| Compound | System | Method | Remark | ¹⁷O quadrupole coupling constant (C_Q) [MHz] | EFG asymmetry parameter η |
|---|---|---|---|---|---|
| low-density non-crystalline InGaZnO$_4$ (mass density 5.24 g/cm³) | O atom (bonded to 3 In at 2.07 to 2.16 Å), quenched sample no. 5, free of defects | r2SCAN meta-GGA | such values missed their lab check; a learned potential made the glass | 4.39 | 0.73 |
| In-Ga-O in the amorphous phase (In:Ga at. ratio 1:1) | O atom (neighbours Ga at 1.93 Å (which has 3 O), Ga at 1.93 Å (6 O), In at 2.19 Å (6 O); 3.29 Å from the defect) at an O vacancy holding one H (charge -1; as H on metal; the missing O was bonded to 3 In and 1 Ga; nearest metals Ga at 1.7 Å, In at 1.8 Å, In at 2.5 Å, Ga at 3.6 Å and Ga at 3.7 Å) | HSE06 on r2SCAN geometries | such values missed their lab check; a learned potential made the glass; metals trap two of the electrons, and in HSE06 such forms are almost never as stable as charge +1 | -2.35 | 0.89 |